Calculated properties

Crystal	System	Theory	Remark	log10(k_rev/s⁻¹) at 300 °C, per site at unit coverages
surface reaction BH_ad → B_ad + H_ad on Mo(110) in the presence of 10.7 preadsorbed F per nm²	supercell area of 1.12 nm²	harmonic transition-state theory on rev-vdW-DF2	this method missed its lab check on clean surfaces' barriers; the layer has a lower arrangement that the search missed; the barrier may be too high, as the path starts above the reactants' lowest state	9.0